DFT results

[LAK on r2SCAN geometries] amorphous InGaZnO_x (In/Ga/Zn molar ratio 5/1/6), O vacancy holding one H (charge 0; with one electron trapped on metals) (remark: not checked against measurements; a learned potential made the glass; such forms are almost never the stable ones; most sites may ionize in a larger cell; some sites aren't minima in HSE06): standard deviation of the whole ESR pattern from In, Ga and H hyperfine splittings (mean over 6 sites) = 237.8 mT, standard deviation of the whole ESR pattern from In, Ga and H hyperfine splittings (lowest of 6 sites) = 36.4 mT, standard deviation of the whole ESR pattern from In, Ga and H hyperfine splittings (highest of 6 sites) = 504.7 mT, scatter (1σ) of the standard deviation of the whole ESR pattern from In, Ga and H hyperfine splittings (over 6 sites) = 176.0 mT
[transition-state theory on HSE06-D3(BJ)//r2SCAN+rVV10] H-covered Ge(111) with one adatom bound to each topmost Ge, etch step (*Ge)3GeF + HF(g) → (*Ge)2GeF2 + *GeH (HF breaking the Ge-Ge back bond), in-plane cell area of 1.25 nm² (remark: r2SCAN+rVV10 missed its lab check on barriers): log10 of the rate of crossing the barrier in s⁻¹ (from the gas at 1 Torr, per free site, 25 °C) = -25.5, log10 of the rate of crossing the barrier in s⁻¹ (from the gas at 1 Torr, per free site, 250 °C) = -13.4, log10 of the rate of crossing the barrier in s⁻¹ (from the gas at 1 Torr, per free site, 600 °C) = -6.7, log10 of the rate constant of crossing the barrier in s⁻¹ (from the adsorbed state, 25 °C) = -22.0, log10 of the rate constant of crossing the barrier in s⁻¹ (from the adsorbed state, 250 °C) = -7.3, log10 of the rate constant of crossing the barrier in s⁻¹ (from the adsorbed state, 600 °C) = 0.6
[LAK on r2SCAN geometries] amorphous InGaZnO_x (In/Ga/Zn molar ratio 1/2/1), O atom (bonded to 1 In, 1 Ga and 1 Zn; 3.29 Å from the defect) at an O vacancy holding one H (charge -1; as H on metal; the missing O was bonded to 1 In, 1 Ga and 1 Zn; nearest metals Ga at 1.7 Å, In at 2.1 Å, Zn at 2.5 Å, Ga at 2.9 Å and Ga at 3.1 Å) (remark: such values missed their lab check; a learned potential made the glass; it may ionize in a larger cell; metals trap two of the electrons, and in HSE06 such forms are almost never as stable as charge +1): quadrupole coupling C_Q of ¹⁷O = 5.04 MHz
[ωB97M-V//ωB97X-D3(BJ)] product complex of the gas-phase reaction Si(CH3)3(N(CH3)2) + Si(O)(OSiH3)3 → Si(CH3)3(N(CH2)(CH3)) + Si(OH)(OSiH3)3, doublet; second reactant: a molecular model of a non-bridging oxygen, which is an Si-O radical; surface modeled: silica (remark: not checked against measurements): enthalpy at 298 K relative to the separated reactants = -172.6 kJ/mol
[r2SCAN+rVV10] Mo(110) with one threefold-site O atom per two top-layer Mo atoms (2×1 periodicity), O atom (bonded to C) of intact adsorbed tricarbonyl(1,3-cyclohexadiene)ruthenium, adsorbed at an areal density of 0.89/nm² (remark: at best metastable, as a reacted form is lower): bond length O-C = 1.14 Å, height above the adsorbate-free surface's top heavy atom = 3.1 Å
[B2GP-PLYP-D3(BJ)//ωB97X-D3(BJ)] gas-phase electron-impact dissociative ionization BBr3(CO) + e⁻ → Br⁺ + BBr2(CO) + 2e⁻ (remark: not checked against measurements): thermochemical threshold energy at 0 K = 14.38 eV
[HSE06 (partly with r2SCAN force constants) + T-matrix and Boltzmann transport] ZnInGaO4 (R3m), vacancy on O's site, ordered model, (1 Ga + 3 In)-coordinated O site, charge +2, no free-carrier scattering, 1e20 defects/cm³, averaged over directions (remark: the same calculation in r2SCAN missed its lab check on dopants that give free carriers; the defect's scattering is probably a little low; the real, disordered material conducts heat much less well; a lower structure may have been missed; this charge state may not be the stable one): lattice thermal conductivity at 200 K = 34.8 W/(m K), lattice thermal conductivity at 400 K = 15.6 W/(m K), lattice thermal conductivity at 600 K = 10.2 W/(m K)
[GGA-PBEsol] Li atom adsorbed on the Al/Li-terminated (110) surface of L1_2 Al3Li, topmost atoms moved to the most favorable positions found, as-cut periodicity retained (remark: not checked against measurements; this form of the face wouldn't be stable in equilibrium): effective formation energy (against the bulk, stoichiometric crystal at 300 °C) = -0.12 eV
[rev-vdW-DF2] solid Er(C11H20NO2)3 (C11H20NO2 has SMILES COCCN=C(C)C=C([O-])C(C)(C)C), molecular crystal, space group P-1, 2 formula units per primitive cell (remark: this method missed its lab check on differences between like compounds; this functional's sublimation energies depend on the pseudopotentials): static sublimation energy (no vibrations) = 186.4 kJ/mol, sublimation enthalpy at 298 K (estimated as the static energy minus 2RT) = 181.4 kJ/mol, energy to separate the crystal into unrelaxed molecules = 205.6 kJ/mol, energy change of a free molecule on relaxing from its shape in the crystal = -19.2 kJ/mol
[r²SCAN] interstitial H near the Si3N4/Si(001) interface, 0.5 Å into the Si from interface 1, bonded to 1 N at charge +1, bonded to 2 Si at charge -1, Fermi level at the VBM of Si, against H2 molecules (remark: one site in one model; not checked against measurements): formation energy (charge +1) = -0.26 eV, formation energy (charge -1) = 1.55 eV
[LDA on r2SCAN+rVV10 geometries] Ta in place of Hf paired with N in place of O at the 180° domain wall on (010) in polar orthorhombic (Pca21) Hf0.5Zr0.5O2, with the tetragonal pattern kept and the polar layers in register, cations ordered in planes that alternate along c, charge 0, defect at (0, 0, 0) and (0.25, -0.25, 0.25) of the non-polar parent's cell, 3-fold O site, one defect per 53 Å² of wall (remark: not checked against measurements): size of its energy difference between the two domains = 0.414 eV
[transition-state theory on r2SCAN-D4//PBE0-D3(BJ)] gas-phase reaction SnF4 + NH3 → SnF3(NH2) + HF (remark: not checked against measurements; the saddle lies below the separated products; the reactants first form a complex; the barrier from the reactants' complex may be much higher): log10 of the rate per molecule in s⁻¹ under 100 Pa of the co-reactant (200 °C) = 4.3, log10 of the rate per molecule in s⁻¹ under 100 Pa of the co-reactant (300 °C) = 4.1, log10 of the rate per molecule in s⁻¹ under 100 Pa of the co-reactant (400 °C) = 3.9
[r2SCAN on r2SCAN+rVV10 geometries] hydroxylated α-Al2O3(0001) slab carrying 15.3 bridging OH groups per square nanometer of surface, Si atom (in C4H12NSi; bonded to N and 2 C, and to O of the surface) of the adsorbed product of the step O-H* + SiMe2(NMe2)2 → O-SiMe2(NMe2)* + HNMe2, adsorbed at an areal density of 0.73/nm² (remark: the product may have lower forms): Bader charge of Si (ground state) = 2.98 e, Bader charge of Si (with the core hole, counting its charge) = 2.50 e, adsorbate's gain of Bader electrons with the core hole (which overstates the charge transfer) = 0.26
[rev-vdW-DF2] CH2NH(ads) → CH2N(ads) + H(ads) on Al3Sc(111) with mixed Al/Sc termination (remark: this method missed its lab check): activation barrier from the adsorbed reactant = 1.38 eV, energy of the transition state relative to the gas-phase reactant = -0.72 eV
[scalar-relativistic PBE0] two-atom system of uncharged Ne and Cd in free space, lowest state found, referenced to the free atoms (remark: not checked against measurements): interaction energy (1.8 Å apart) = 3.052 eV, interaction energy (2 Å apart) = 1.530 eV, interaction energy (2.2 Å apart) = 0.803 eV, interaction energy (2.4 Å apart) = 0.431 eV, interaction energy (2.6 Å apart) = 0.231 eV, interaction energy (2.8 Å apart) = 0.121 eV
[ωB97M-V//ωB97X-D3(BJ)] gas-phase dissociation InMe(OH)⁺ → In(OH)⁺ + CH3 (remark: not checked against measurements): dissociation energy at 0 K = 3.11 eV
[ωB97X-D3(BJ)] gaseous Cu(NEtMe)⁻, doublet, anion of: (ethylmethylamido)copper: Hirshfeld charge on the Cu atom = -0.35 e, Hirshfeld charge on the ethylmethylamido ligand = -0.65 e, Hirshfeld spin population on the Cu atom = 0.90, Hirshfeld spin population on the ethylmethylamido ligand = 0.10
[TASK on r2SCAN geometries] GaN (P63mc) with Se on 1.39% of the N sites (6.1×10²⁰ cm⁻³), periodic array of neutral dopants, at the undoped r2SCAN lattice, no spin-orbit coupling (remark: not checked against measurements): Fermi level above the conduction band edge = 0.937 eV
[scalar-relativistic r2SCAN] two-atom system of uncharged Ga and Sr in free space, screened-to-unscreened ratio of the internuclear potential, for the lowest state found (remark: not checked against measurements): screening function (0.25 Å apart) = 0.175, screening function (0.3 Å apart) = 0.135, screening function (0.35 Å apart) = 0.106, screening function (0.4 Å apart) = 0.0844, screening function (0.45 Å apart) = 0.0677, screening function (0.5 Å apart) = 0.0551
[CCSD(T)//ωB97X-D3(BJ)] dissociative electron attachment to gas-phase Ru(C4H6)(CO) producing Ru(C4H6)⁻ and CO, ligand: butadiene (remark: not checked against measurements; some of this molecule's thresholds have a large triples correction): thermochemical threshold energy at 0 K = 1.76 eV
[PBEsol ΔSCF on r2SCAN+rVV10 geometries] amorphous SiO2 with 4.1 OH per nm², N atom (bonded to 3 C; one of 2 alike) of intact adsorbed 1,3-dimethylimidazol-2-ylidene, coverage 0.69 per nm² (remark: its lab check passed, but had no case like this; one small patch, and a learned potential made the glass; the surface is metastable, as it has a lower form; at best metastable, as a reacted form is lower): core-level N 1s binding energy (from the vacuum level of the adsorbate-free surface, calibrated to one measured line) = 407.27 eV
[HSE06 (partly with r2SCAN force constants) + T-matrix and Boltzmann transport] zinc-blende AlAs (F-43m), Ge on Al's site, charge +1, no free-carrier scattering (remark: the same calculation in r2SCAN missed its lab check on dopants that give free carriers; the defect's scattering is probably a little low): threshold defect concentration (lowering the lattice thermal conductivity at 300 K by 10%) = 1.4e+19 cm⁻³, threshold defect concentration (lowering the lattice thermal conductivity at 300 K by 50%) = 1.9e+20 cm⁻³
[optB88-vdW//r2SCAN+rVV10] a-Si3N4 surface bearing 4.3 NH2 groups and 4.3 NH groups per nm², reaction Mo(CO)6 → Mo(CO)5* + CO at a full inhibitor layer of 2,2,6,6-tetramethyl-3,5-heptanedione (enol) (bound by Hthd + NH2* → C11H19O2* + NH3; 1.7 per nm²), supercell area of 1.16 nm² (remark: not checked against measurements; from a constrained structure, not a true saddle; its edge-sharing tetrahedra may be unusually reactive; one patch of a glass that a learned potential made; the slab has a lower form): transition-state energy (relative to the separated reactants) = 5.04 eV, activation barrier (from the adsorbed state) = 5.63 eV, shift of the transition-state energy by the inhibitor (inhibited less uninhibited surface, each at its best site) = 4.61 eV
[HSE] Si(110) with an overlayer of SiO2 (model 2), Si atom (bonded to 4 Si at 2.35 to 2.36 Å; 9.5 Å into the Si from the interface) in a stack (remark: one small model of the interface): intrinsic-atomic-orbital (IAO) charge of Si (ground state) = 0.00 e
[GGA-PBEsol] La,Si-codoped polar orthorhombic (Pca2_1) ZrO2 with La on 12.5% and Si on 6.25% of the cation sites and compensating vacancies on 3.12% of the O sites, cell and ions relaxed to zero stress, single Zr26La4Si2O62 SQS cell (remark: not checked against measurements; the polar phase is strongly distorted): Hill bulk modulus = 157 GPa, Hill shear modulus = 66 GPa
[HSE06 on r2SCAN geometries] 3C polytype of SiC (F-43m) with aluminum substituting for 3.7% of the carbon at a dopant density of 1.8×10²¹ cm⁻³, periodic neutral impurities, r2SCAN lattice of the undoped host, spin-orbit coupling neglected (remark: not checked against measurements): shift of the conduction band edge on doping (aligned at the host's cores) = 0.049 eV, spectral weight kept by the conduction band edge = 93 %, share of the conduction band edge on Al = 4.4 %, spin splitting of the conduction band edge (minority minus majority) = 0.025 eV
[rev-vdW-DF2] NH(a) → H(a) + N(a) dissociation step on the Co(0001) facet (remark: not checked against measurements): reaction energy (each species adsorbed separately) = 0.06 eV
[r2SCAN+rVV10] carbon-doped oxide (SiCOH) with one CH3 for every three Si (amorphous Si30C10O55H30 model), reaction Si-O + H2 → Si-H + H-O of one molecule with one Si-O bond, attack on the Si of an SiO4 unit at one 1.63 Å bond chosen for a low saddle point, leaving O shared by 2 Si with a bridging angle of 126° (remark: this method missed its lab check on reaction energies; the glass is a bond-switching model): free energy of reaction (each gas at 1 bar, 25 °C) = 1.52 eV, free energy of reaction (each gas at 1 bar, 400 °C) = 1.99 eV, free energy of reaction (each gas at 1 bar, 900 °C) = 2.61 eV
[PBEsol on HSE06 geometries] elemental silicon, gold on a lattice site neighboring a hydrogen interstitial, charge +1, spin 1/2, about C1 symmetry, nucleus: H with 1 Si at 1.65 Å and 1 Au at 1.73 Å, part of the defect, 2.83 Å from the atom with the most spin: isotropic ¹H hyperfine coupling a = -6.77 MHz, axial ¹H hyperfine coupling b (A∥ = a + 2b) = 2.03 MHz, net spin on the atom (in its Voronoi cell) = 0.023 electrons
[r²SCAN] amorphous InGaZnO_x (In/Ga/Zn molar ratio 10/1/1), In atom (bonded to 5 O; 3.30 Å from the defect) at interstitial H (charge +1; as a hydroxyl; nearest metals In at 2.6 Å, In at 2.7 Å, In at 2.7 Å, Ga at 2.9 Å and In at 3.0 Å) (remark: such values missed their lab check, which had only other elements; a learned potential made the glass): quadrupole coupling C_Q of ¹¹⁵In = -102 MHz, field-gradient asymmetry η = 0.86
[r2SCAN with HSE06 band edges] monoclinic zirconium oxide (P21/c), silicon replacing oxygen, Wyckoff 4e, first shell of 3 Zr + 1 O, mean neighbour distance 2.21 Å, at the chemical-potential limit most favourable to the defect (Si: -0.02 eV, O: -4.64 eV, zero = pure element) (remark: not checked against measurements): formation energy with Fermi level at valence band top (charge +3) = -6.26 eV, formation energy with Fermi level at valence band top (charge +2) = -3.38 eV, formation energy with Fermi level at valence band top (charge +1) = 0.93 eV, formation energy with Fermi level at valence band top (charge 0) = 4.97 eV, formation energy with Fermi level at valence band top (charge -1) = 9.68 eV, formation energy with Fermi level at valence band top (charge -2) = 13.99 eV
[rev-vdW-DF2] CH3CH2CH3(ads) on CoAl(110) with Al/Co termination (remark: this method missed its lab check): adsorption energy (negative if bound) = -0.36 eV, formation energy (against CH4(g) and H2(g)) = 0.98 eV